Simulation summary

## clean Cu₂O(111), ordered monolayer of the phosphonic acid C11H23O3P (R-PO(OH)2 → RPO3H* + H*, R = undec-10-enyl, H* on a surface anion)
rev-vdW-DF2 results
remark: this kind of calculation missed its lab check; a non-stoichiometric surface may be more stable; at one density or more, not every molecule is bonded to the surface; at one density or more, protons moved, so the layer isn't quite the equation's product; at one density or more, includes a rearrangement of the surface
energetically most favourable coverage on a per-molecule basis, of 3.23 and 4.84: 3.23 molecules/nm²

## adsorbate-free monoclinic HfO₂(-111) surface, ordered monolayer of the phosphonic acid C10H6F17O3P (R-PO(OH)2 → RPO3H* + H*, R = 1H,1H,2H,2H-perfluorodecyl, H* on a surface anion)
r2SCAN+rVV10 on rev-vdW-DF2 geometries results
remark: this kind of calculation missed its lab check; at one density or more, protons moved, so the layer isn't quite the equation's product
energetically most favourable coverage on a per-molecule basis, of 2.29 and 3.44: 2.29 molecules/nm²

## bare TiN(100), ordered monolayer of the phosphonic acid C10H6F17O3P (R-PO(OH)2 → RPO3H* + ½ H2, R = 1H,1H,2H,2H-perfluorodecyl)
BEEF-vdW on rev-vdW-DF2 geometries results
remark: this kind of calculation missed its lab check
energetically most favorable coverage on a per-molecule basis (out of 2.8, 3.2 and 3.74): 3.20 molecules/nm²

## clean copper (100) surface, ordered monolayer of the phosphonic acid C12H11O3P (R-PO(OH)2 → RPO3H* + ½ H2, R = biphenyl-4-yl)
rev-vdW-DF2 results
remark: this kind of calculation missed its lab check; at one density or more, a proton has passed between the heads, so the equation gives their average form
energetically most favorable coverage on a per-molecule basis (out of 3.94, 4.51 and 5.26): 3.94 molecules/nm²

## pristine α-Al₂O₃(0001), ordered monolayer of the alcohol C4H10O (R-OH → RO* + H*, R = butyl, H* on a surface anion)
r2SCAN+rVV10 on rev-vdW-DF2 geometries results
remark: this kind of calculation missed its lab check; at one density or more, protons moved, so the layer isn't quite the equation's product; at one density or more, a surface atom has sunk, which raises the work function, and another form may be as low
energetically most favorable coverage on a per-molecule basis (out of 2.56, 3.41 and 5.11): 2.56 molecules/nm²

## Si(111) with every atop Si site capped by one H atom, ordered monolayer of the alkene C14H25F3 (Si-H* + R-CH=CH2 → Si-CH2CH2R*, R = 12,12,12-trifluorododecyl)
rev-vdW-DF2 results
remark: this kind of calculation missed its lab check
energetically most favourable coverage on a per-molecule basis, of 3.13 and 3.91: 3.91 molecules/nm²

## 4H-SiC(0001), with one OH on each top Si atom, ordered monolayer of the aminosilane C22H49NSi (O-H* + R-SiMe2(NMe2) → O-SiMe2R* + HNMe2, R = octadecyl)
BEEF-vdW on rev-vdW-DF2 geometries results
remark: this kind of calculation missed its lab check; on the hexagonally stacked one of this polytype's two terraces
energetically most favorable coverage on a per-molecule basis (out of 2.04, 2.44 and 3.05): 2.04 molecules/nm²

## bare Ta(110), ordered monolayer of the carboxylic acid C13H26O2 (R-COOH → RCOO* + ½ H2, R = dodecyl)
rev-vdW-DF2 results
remark: this kind of calculation missed its lab check; at one density or more, a carboxylate has bent over, and binds through its carbon too
energetically most favorable coverage on a per-molecule basis (out of 3.72, 4.35 and 5.21): 3.72 molecules/nm²

## bare wurtzite ZnO(10-10), ordered monolayer of the phosphonic acid C18H39O3P (R-PO(OH)2 → RPO3H* + H*, R = octadecyl, H* on a surface anion)
optB88-vdW on rev-vdW-DF2 geometries results
remark: this kind of calculation missed its lab check; at one density or more, a proton has passed between the heads, so the equation gives their average form; at one density or more, protons moved, so the layer isn't quite the equation's product
energetically most favorable coverage on a per-molecule basis (out of 2.39, 2.98 and 3.98): 2.39 molecules/nm²

## clean tungsten (110) surface, ordered monolayer of the thiol C8H18S (R-SH → RS* + ½ H2, R = octyl)
rev-vdW-DF2 results
remark: this kind of calculation missed its lab check
energetically most favorable coverage on a per-molecule basis (out of 3.54, 4.04 and 4.72): 4.04 molecules/nm²

## bare anatase TiO2(101), ordered monolayer of the sulfonic acid C6H6O3S (R-SO3H → RSO3* + H*, R = phenyl, H* on a surface anion)
r2SCAN+rVV10 on rev-vdW-DF2 geometries results
remark: this kind of calculation missed its lab check
energetically most favorable coverage on a per-molecule basis (out of 2.58, 3.45 and 5.17): 2.58 molecules/nm²

## clean molybdenum (110) surface, ordered monolayer of the phosphonic acid C12H11O3P (R-PO(OH)2 → RPO3H* + ½ H2, R = biphenyl-4-yl)
rev-vdW-DF2 results
remark: this kind of calculation missed its lab check
energetically most favorable coverage on a per-molecule basis (out of 3.58, 4.09 and 4.77): 4.77 molecules/nm²